First-principles data

Ge2SnSiO8 (Immm) / PBE0@PBE / computed smallest direct gap 4.569 eV
Zn2HgS3 (P3m1) / PET-MAD-S 1.6 (machine-learned potential) / softest optical mode frequency at q = 0 (negative if unstable) 17.63 cm⁻¹